r2SCAN+rVV10 predicts that a freestanding anatase-phase (I41/amd) TiO$_{2}$ nanosheet with (112) faces and 6 cation layers (with 2 H2O taken up on each face per 29 Å² cell) (remark: not checked against measurements) has an in-plane surface stress τ in the direction of the 5.34 Å cell vector (positive in tension) of 0.04 N/m, a surface stress component perpendicular to the 5.34 Å axis (positive in tension) of 0.58 N/m and an unsigned shear surface stress along the cell's 5.34 Å side of 0.00 N/m.

HSE06 + transition-state theory with r2SCAN prefactors predicts that H interstitial in low-density amorphous InGaZnO$_{4}$ (4.75 g/cm³) (168-atom sample no. 2) (remark: a learned potential made the glass; the activation energy is too high, to judge by measurements) has an activation energy for defect diffusion (charge +1, 100–400 °C) of 1.66 eV and a log10 of the diffusion pre-exponential factor D$_{0}$ in cm²/s, charge state +1, 100 to 400 °C of -1.3.

HSE06 + a hydrogenic model with r2SCAN's band mass predicts that Ge on Y's site in YAl3N4 (space group Cm) (an ordered alloy) (remark: the host's gap may be too narrow; this method missed its lab check) has a charge-state transition level (+/0) referenced to the VBM of 3.70 eV and a charge-state transition level (+/0) under the CBM of 0.04 eV.

r2SCAN+rVV10 on rescaled r2SCAN geometries gives N trapped at a vacancy of Ni in NiSi (space group Pnma) (N next to 3 Si and 1 Ni) (remark: not checked against measurements) a binding energy E$_{b}$ between the vacancy and the N interstitial (zero-point vibrations omitted, positive if binding is favourable) of 1.98 eV and a trapping energy of interstitial nitrogen at the vacancy (positive if trapping is favourable, including r2SCAN zero-point energy) of 1.99 eV.

LAK on r2SCAN geometries gives an O atom (neighbours Zn at 1.86 Å (which has 3 O), Zn at 2.00 Å (4 O), Zn at 2.03 Å (4 O), In at 2.17 Å (5 O); 2.91 Å from the defect) at an O vacancy holding one H (charge +1; as H on metal; the missing O was bonded to 1 In and 2 Zn; nearest metals Zn at 1.9 Å, In at 2.1 Å, Zn at 2.4 Å, Zn at 3.0 Å and Zn at 3.0 Å) in In-Ga-Zn oxide (amorphous, 1:3:6 metal atomic ratio) (remark: such values missed their lab check; a learned potential made the glass) a nuclear quadrupole coupling constant C_Q of ¹⁷O of -1.76 MHz and a quadrupolar asymmetry of 0.66.

DFT-r2SCAN gives an O atom (bonded to 1 In and 3 Zn; 3.28 Å from the defect) at an O vacancy holding one H (charge -1; as H on metal; the missing O was bonded to 1 In, 1 Ga and 1 Zn; nearest metals In at 2.0 Å, Zn at 2.1 Å, Ga at 2.6 Å, Ga at 3.2 Å and Zn at 3.5 Å) in In-Ga-Zn oxide (amorphous, 1:2:1 metal atomic ratio) (remark: not checked against measurements; a learned potential made the glass; metals trap two of the electrons, and in HSE06 such forms are almost never as stable as charge +1; includes a lasting rearrangement of the glass; without the cell's charged background, about 0.2 eV higher per unit of positive charge; with the core hole its sign may differ) an O 1s BE shift (initial state only) vs. mean O BE of the defect-free film of 0.07 eV and an O 1s binding energy shift without final-state effects, relative to the same atom in the absence of the defect of -0.01 eV.

RPBE//r2SCAN+rVV10 predicts that the reaction Ru(tmm)(CO)3 → Ru(tmm)(CO)2* + CO* (Ru(tmm)(CO)3 = tricarbonyl(trimethylenemethane)ruthenium) on Ru(0001), with a quarter layer of O in hcp hollows (2×2) (1.01 nm² cell) (remark: r2SCAN+rVV10 missed its lab check on barriers) has an E$_{a}$ from the adsorbed state of 0.38 eV and a transition-state energy relative to the separated reactants of 0.26 eV.

scalar-relativistic ωB97M-V gives a pair of neutral Sc and Mo atoms in vacuum (lowest electronic state found, relative to the separate atoms) (remark: not checked against measurements) an interaction potential at an internuclear distance of 1.2 Å of 42.25 eV, an interaction potential at an internuclear distance of 1.3 Å of 25.21 eV, an interaction potential at an internuclear distance of 1.4 Å of 14.38 eV, an interaction potential at an internuclear distance of 1.5 Å of 7.710 eV, an interaction potential at an internuclear distance of 1.6 Å of 3.838 eV and an interaction potential at an internuclear distance of 1.8 Å of 0.186 eV.

transition-state theory on r2SCAN+rVV10 predicts that pentakis(dimethylamido)tantalum adsorbed on a full inhibitor layer of acetic acid (bound by AcOH → C2H3O2* + ½ H2; 6.7 per nm²), less one molecule per cell, on Cu(111) (clean surface) (1.48 nm² cell) (remark: not checked against measurements; with estimated vibrations) has an Arrhenius desorption activation energy of the intact molecule at 250 °C of 0.75 eV, a log10 of the frequency factor for molecular desorption in s⁻¹ at 250 °C of 19.6, a log10 of the rate constant for non-dissociative desorption in s⁻¹ at 150 °C of 10.7 and a log10 of the rate constant for non-dissociative desorption in s⁻¹ at 250 °C of 12.4.

one-shot HSE06 on r2SCAN+rVV10 orbitals and geometries predicts that a slab model of the orthorhombic Pca21 ZrO$_{2}$ (101) surface (free-standing, 8 cation layers) (polar axis c, with 1 × (NH2⁻ added on the positive face and H⁺ added on the negative face) per 37 Å² cell) (remark: not checked against measurements) has a surface energy σ (mean of both faces, relative to the crystal and free NH3 at 0 K) of 1.30 J/m2, an E − E$_{ref}$ (ref.: bulk monoclinic P21/c with isolated NH$_{3}$ at 0 K) of 439.4 meV per cation, a parent bulk phase energy with the monoclinic (P21/c) bulk set to zero of 62.4 meV per cation and an energy of reaction of the pristine film with NH$_{3}$, per charge pair formed on its faces (negative if exothermic) of -2.208 eV.

DFT-r2SCAN predicts that MgO (space group Fm-3m) (in shear on (110) along [001], other stresses relaxed) (remark: past the first instability in r2SCAN) has a shear-induced dilatation at 31.5% shear strain of 1.8 %, a shear-induced dilatation at 33.8% shear strain of 2.4 %, a shear-induced dilatation at 35% shear strain of 2.8 %, a shear-induced dilatation at 36.8% shear strain of 3.5 % and a shear-induced dilatation at 38.5% shear strain of 4.1 %.

r2SCAN ΔSCF on r2SCAN+rVV10 geometries predicts that a surface Zr atom (bonded to 5 N; 0.1 Å below the surface's top heavy atom; one of 13 alike) of clean ZrN(100) (remark: its lab check passed, but had no case like this; its calibration, in a metal, may not carry over) has a Zr 3d5/2 BE (vs. E$_{F}$, one-point calibration to experiment) of 179.89 eV.